DFT results

Within GGA-PBEsol, MgCdSn2O6 [R3] (+1% biaxial strain in the (0001) plane) is found to have an out-of-plane strain ε_⊥ for the (0001) orientation of -0.884 %.
ZrWC2 [P-6m2] (+2.4% biaxial strain in the (0001) plane) was studied in SevenNet-l3i5 (machine-learned potential), where its energy difference ΔE with respect to the unstrained lattice equals 20.51 meV per atom and its mean in-plane stress (negative in compression) equals 10.80 GPa.
Within GGA-PBE, Ru4CoSiP2 [Pbam, No. 55] is found to have a largest atomic spin magnetic moment of 0.000 μB.
NbTi4N5 [R-3m, No. 166] was studied in GGA-PBEsol, where its mean atomic volume equals 9.5 A^3/atom.
Within PBE0@PBE, Y2O3 [R-3c, No. 167] (under biaxial strain of -1.6% in the (11-20) plane) is found to have a calculated direct band gap of 6.912 eV. In experiments on unstrained Y2O3 (cubic, Ia-3), the band gap is 5.6 eV.
Within r²SCAN, Fe7PbO12 [C2/m] is found to have a largest atomic spin magnetic moment of 4.040 μB.
Within GGA-PBEsol, Sn3Ge3Si4 [Imm2, No. 44] (under biaxial strain of -0.75% in the (001) plane) is found to have an average DOS within approximately ±0.2 eV of the Fermi level of 0.073 states/eV per atom, an energy difference ΔE with respect to the unstrained lattice of 1.068 meV per atom and a mean in-plane stress (negative in compression) of -0.836 GPa.
WC-type HfS was studied in DFT-LDA, where its mean atomic volume equals 16.3 A^3/atom.
Within GGA-PBEsol, OsTcO6 [P4/mmm, No. 123] (+0.5% axial strain in the [001] direction) is found to have an average Poisson strain of -0.046 %.
Within rSCAN, B2 NiAl [Pm-3m] (-0.75% biaxial strain in the (111) plane) is found to have a calculated bandgap of 0.00 eV. Experiment gives unstrained NiAl (CsCl structure, Pm-3m) a band gap of 0 eV (metallic, no gap).
Within DFT-LDA, TaNb2VO10 [Pm, No. 6] (6 GPa) is found to have an electron band mass of 1.11 m₀.
Within SevenNet-l3i5 (machine-learned potential), Fe2BSb [P21] is found to have a mean atomic volume of 14.0 A^3/atom.